Calculated properties

Crystal	Symmetry	System	Theory	Remark	Result
Zr3Fe2Rh	-	(110) film, about 9 Å thick ({110} on the underlying cubic axes), with Co for the outermost Fe	PBEsol	-	work function 3.96 eV
Zr3Te2	I4/mmm, tetragonal	Br_Te, 1 of 10 replaced	r²SCAN+D3(BJ)	-	substitution energy -0.09 eV
Ti4NiAl7	Immm	neutral Ti vacancy (next to 10 Al and 2 Ti), 36-atom cell	HSE06	-	density of states within about 0.4 eV of the Fermi level 0.393 states/eV per atom
fluorite PuO2	-	-	PBEsol+U	doubtful	density of states within about 0.4 eV of the Fermi level 0.758 states/eV per atom; spin polarisation near the Fermi level 100 %
InAl4AsSb4	Imm2, orthorhombic	-	PBEsol	doubtful	electron effective mass 0.07 m_e
Rb2PbZnF6	Fm-3m, cubic	Br_F, 1 of 24 replaced	r2SCAN	doubtful	substitution energy 2.90 eV
La2ZnCrO6	R-3, rhombohedral	(11-20)-oriented surface, 11.1 Å thick film	HLE16	-	magnetic moment 0.20 μB/atom
ZnHg2SSe2	Cmc21	-	PET-MAD-S 1.6+D3(BJ) (machine-learned potential)	-	elastic Debye temperature 178.7 K
Ca8BiSb5	I-4, tetragonal	Al_Sb (site 1 of 2), 1 of 10 replaced	TASK	-	density of states within about 0.4 eV of the Fermi level 0.241 states/eV per atom
Pd2Ni2AgIn5	P3m1, trigonal	-	r²SCAN+rVV10	-	formation energy -0.29 eV/atom
W4Ni9	R-3m	neutral Ni vacancy (6-fold site), 52-atom cell	r2SCAN	-	mean outward shift of the defect site's first shell of neighbours -0.172 Å; largest shift of a host atom 0.198 Å
Pb5SSe2Te2	C2/m, monoclinic	(010)-oriented surface, 6.6 Å thick film	HSE06	-	calculated smallest direct gap 0.312 eV
In8Sn	I4/mmm, tetragonal	(001)-oriented surface, 10.0 Å thick film	r2SCAN	-	mean distance to the nearest neighbour 3.216 Å; distance between the film's outermost nuclei 7.486 Å; shortest distance between two atoms 3.192 Å
Zr2O	P-31m, trigonal	Vac_O (q = 0) (site 2 of 2), periodic cell with 27 atoms	BEEF-vdW	doubtful: the average over energy may be far from the value at the Fermi level itself, and can even change the other way	density of states within about 0.4 eV of the Fermi level 0.549 states/eV per atom
NaAcPo2	R-3m	(11-20) surface, 4.8 Å film	r2SCAN	-	surface energy 0.44 J/m2
Cs3RbC4O4	Amm2, orthorhombic	-	r2SCAN	-	volume 20.9 Å³/atom